When a (100)-oriented Ca5Ge3O11 surface (space group P-1) (2 O termination above Ca (out of CaGe), Ge (out of CaGe) and 2 O, from the bulk band edges) is calculated with HSE06, the ionization energy is 7.00 eV.
We ran r²SCAN on the (110) face of AlF3 (aluminium trifluoride) (space group P4/mbm) (2 F (out of 3 F) termination above F (out of 3 F) and Al2F2, from the bulk band edges) and found that its ionization energy is 13.21 eV.
We ran r²SCAN on the (101) face of NaReO4 (sodium rhenate(VII)) (space group I41/a) (Na termination above O, from the bulk band edges) and found that its ionization energy is 7.42 eV.
When a (101)-oriented Ba4In2Te2S5 surface (space group P4/mbm) (a half-occupied layer of S termination above S and BaInS, from the bulk band edges) is calculated with r²SCAN+rVV10, the ionization energy is 5.31 eV.
We ran r²SCAN+U on the (11-1) face of MnP2O6 (manganese(II) metaphosphate) (space group C2/c) (O termination above Mn (out of MnO), O (out of PO), PO2, O, O, P2O (out of P2O2) and O, from the bulk band edges) and found that its ionization energy is 7.64 eV.
We ran r²SCAN on a (100)-oriented SrTe3O8 surface (space group P42/m) (a half-occupied layer of O termination above Te, from the bulk band edges) and found that its ionization energy is 6.57 eV.
We ran HSE06 on the (01-1) face of sodium molybdenum chloride (NaMo6Cl13) (space group P-1) (Na (out of NaCl) termination above Cl (out of NaCl) and Cl, from the bulk band edges) and found that its ionization energy is 6.87 eV.
When a (100)-oriented MgTi2O2(PO4)2 surface (space group P21/c) (a half-occupied layer of Mg termination above O, from the bulk band edges) is calculated with r²SCAN, the ionization energy is 8.61 eV.
When a (001)-oriented Sr2ScO3F surface (space group P4/nmm) (F termination above Sr, from the bulk band edges) is calculated with r²SCAN, the ionization energy is 4.19 eV.
We ran HSE06 on the (100) face of barium tantalum molybdenum oxide (Ba2TaMoO6) (space group Fm-3m) (Ba2O2 termination above TaMoO4, from the bulk band edges) and found that its ionization energy is 1.94 eV.
When a (001)-oriented ordered ZnSnSb1.5P0.5 surface (space group C2) (a half-occupied layer of Sb termination above Zn, from the bulk band edges) is calculated with r²SCAN+rVV10, the ionization energy is 4.55 eV.
When a (10-11)-oriented La3AgSiS7 surface (space group P63) (S (out of LaS) termination above a half-occupied layer of S, La and SiS, from the bulk band edges) is calculated with HSE06, the ionization energy is 6.88 eV.
We ran r²SCAN+rVV10 on a (100)-oriented C3H12Li2N6O7S surface (space group C2/c) (H termination above O, from the bulk band edges) and found that its ionization energy is 6.56 eV.
When the (110) face of silver cadmium indium selenide (AgCd2InSe4) (space group I-42m) (AgInSe2 termination above Cd2Se2, from the bulk band edges) is calculated with r²SCAN+rVV10, the ionization energy is 5.71 eV.
We ran HSE06 on the (11-1) surface of C4H4N4O2Zn (space group P21/c) (ending in half a plane of O2H2 over N, from the bulk band edges) and found that its ionization energy is 8.47 eV.
We ran r²SCAN+U on the (110) face of Li2FeSiO4 (lithium iron orthosilicate) (space group Pmn21) (Fe termination above O, from the bulk band edges) and found that its ionization energy is 4.48 eV.